Calculated properties

Q: What does rev-vdW-DF2 give for AlHI2 adsorbed on the Al/Rh-terminated RhAl(110) surface (remark: a bond is so stretched that an adsorbate may be little more than its pieces; some starts fell apart, so it may be short-lived)?
A: The zero-point energy change on adsorption is 0.01 eV, the net Bader charge on the adsorbate is 0.44 e, the work function change on adsorption (one adsorbate per 1.01 nm²) is -0.23 eV and the highest harmonic wavenumber of the adsorbate is 1885 cm-1.

Task: estimate the rev-vdW-DF2 result for cyclo[CH(CH(CH3)2)CH2CH2CH(CH3)CH2CH2] adsorbed on Ru(0001).
Answer: zero-point energy change on adsorption -0.14 eV, net Bader charge on the adsorbate 0.04 e, work function change on adsorption (one adsorbate per 1.59 nm²) -0.86 eV and highest harmonic wavenumber of the adsorbate 3018 cm-1

Q: What does rev-vdW-DF2 give for SiF3CH3(ads) on the mixed Mo–Si termination of tetragonal MoSi2(110)?
A: The zero-point energy change on adsorption is 0.01 eV, the net Bader charge on the adsorbate is -0.06 e, the work function change on adsorption (one adsorbate per 1.25 nm²) is -0.28 eV and the highest harmonic wavenumber of the adsorbate is 3034 cm-1.

Q: What does rev-vdW-DF2 give for Al(CH3CH(CH2)CH3)2(CH3CH(CH3)O) adsorbed on Al-terminated γ-TiAl(110) (remark: some starts fell apart, so it may be short-lived)?
A: The zero-point energy change on adsorption is 0 eV, the net Bader charge on the adsorbate is -0.94 e, the work function change on adsorption (one adsorbate per 1.83 nm²) is -0.39 eV and the highest harmonic wavenumber of the adsorbate is 3031 cm-1.

Q: What does rev-vdW-DF2 give for adsorbed AlCl3 on Mo(321) (remark: some starts fell apart, so it may be short-lived)?
A: The zero-point energy change on adsorption is 0.01 eV, the net Bader charge on the adsorbate is -0.59 e, the work function change on adsorption (one adsorbate per 1.11 nm²) is 0.09 eV and the highest harmonic wavenumber of the adsorbate is 381 cm-1.

Q: What does rev-vdW-DF2 give for SiCl2(ads) on the mixed Sc–Si termination of ScSi(010) (unit cell edges c < a < b)?
A: The zero-point energy change on adsorption is 0.01 eV, the net Bader charge on the adsorbate is -1.49 e, the work function change on adsorption (one adsorbate per 1.16 nm²) is 0.86 eV and the highest harmonic wavenumber of the adsorbate is 241 cm-1.

Q: What does rev-vdW-DF2 give for CH3CHCH2 adsorbed on the Hf/N-terminated HfN(100) surface (remark: the program warned about an electronic state)?
A: The zero-point energy change on adsorption is -0.05 eV, the net Bader charge on the adsorbate is -1.10 e, the work function change on adsorption (one adsorbate per 1.03 nm²) is 0.49 eV and the highest harmonic wavenumber of the adsorbate is 2945 cm-1.

Task: estimate the rev-vdW-DF2 result for adsorbed BHCl2 on Ir(111) (remark: some starts fell apart, so it may be short-lived).
Answer: zero-point energy change on adsorption 0.01 eV, net Bader charge on the adsorbate -0.16 e, work function change on adsorption (one adsorbate per 1.03 nm²) -0.21 eV and highest harmonic wavenumber of the adsorbate 2536 cm-1

Task: estimate the rev-vdW-DF2 result for CH3I adsorbed on Si-terminated t-WSi2(112).
Answer: zero-point energy change on adsorption 0.02 eV, net Bader charge on the adsorbate 0.11 e, work function change on adsorption (one adsorbate per 1.24 nm²) -0.60 eV and highest harmonic wavenumber of the adsorbate 3102 cm-1

Q: What does rev-vdW-DF2 give for adsorbed SiCl4 on Ni–Si-terminated NiSi(010) (lattice constants ordered b < a < c)?
A: The zero-point energy change on adsorption is 0.02 eV, the net Bader charge on the adsorbate is -0.05 e, the work function change on adsorption (one adsorbate per 1.16 nm²) is -0.22 eV and the highest harmonic wavenumber of the adsorbate is 593 cm-1.

Task: estimate the rev-vdW-DF2 result for surface-bound HCHO on silicon-terminated Mo5Si3(110).
Answer: zero-point energy change on adsorption 0.12 eV, net Bader charge on the adsorbate -1.17 e, work function change on adsorption (one adsorbate per 1.01 nm²) -0.15 eV and highest harmonic wavenumber of the adsorbate 2956 cm-1

Task: estimate the rev-vdW-DF2 result for adsorbed HCN on Rh(211).
Answer: zero-point energy change on adsorption 0.05 eV, net Bader charge on the adsorbate -0.65 e, work function change on adsorption (one adsorbate per 1.07 nm²) -0.18 eV and highest harmonic wavenumber of the adsorbate 2933 cm-1

Q: What does rev-vdW-DF2 give for AlH2(N(CH3)2) adsorbed on Al-terminated Al3Ta(110)?
A: The zero-point energy change on adsorption is 0.06 eV, the net Bader charge on the adsorbate is -0.81 e, the work function change on adsorption (one adsorbate per 1.4 nm²) is -0.12 eV and the highest harmonic wavenumber of the adsorbate is 3009 cm-1.

Q: What does rev-vdW-DF2 give for the cyclo[CH2CH2CH2CH2CH2CH2CH2CH2] ring adsorbed on Si-terminated IrSi(011) (b < a < c setting)?
A: The zero-point energy change on adsorption is -0.02 eV, the net Bader charge on the adsorbate is -0.03 e, the work function change on adsorption (one adsorbate per 1.57 nm²) is -0.25 eV and the highest harmonic wavenumber of the adsorbate is 2972 cm-1.

Task: estimate the rev-vdW-DF2 result for Al(CH3)Cl2 adsorbed on Cu(111).
Answer: zero-point energy change on adsorption 0.01 eV, net Bader charge on the adsorbate 0.02 e, work function change on adsorption (one adsorbate per 0.9 nm²) 0.09 eV and highest harmonic wavenumber of the adsorbate 3022 cm-1

Task: estimate the rev-vdW-DF2 result for cyclo[C(CH2CH3)CH2CH2CH2CH] adsorbed on Ni(111).
Answer: zero-point energy change on adsorption -0.08 eV, net Bader charge on the adsorbate -0.21 e, work function change on adsorption (one adsorbate per 0.85 nm²) -1.29 eV and highest harmonic wavenumber of the adsorbate 3008 cm-1